Within r2SCAN + SOC, valence-band holes in A-type Dy2O3 is found to have a largest ratio of power factor to scattering time at 300 K of 13 ×10¹⁰ W/(m K² s), a largest ratio of power factor to scattering time at 600 K of 38 ×10¹⁰ W/(m K² s) and a largest ratio of power factor to scattering time at 900 K of 60 ×10¹⁰ W/(m K² s).

Within r2SCAN+rVV10 and r2SCAN, Cu2CrS4 (P-42m) is found to have an effective e_33 along the optimum direction of 0.11 C m⁻², a longitudinal d_max of 4.7 pC/N, a maximum shear piezoelectric response d_shear of 8.7 pC/N, an absolute value of the hydrostatic piezoelectric modulus d_h of 0.0 pC/N, a maximum longitudinal piezoelectric voltage coefficient of 62.6 mV m/N and a largest squared electromechanical coupling coefficient for thickness vibration of 0.4 %.